## perovskite SrTiO3 with 2 Ba for Sr and 2 Zr for Ti in 8 formula units, one quasi-random cell, stress-free
PBEsol results
remark: not checked against measurements
excess energy over a mechanical mixture of 0.75 perovskite SrTiO3 and 0.25 perovskite BaZrO3: 105.1 meV per formula unit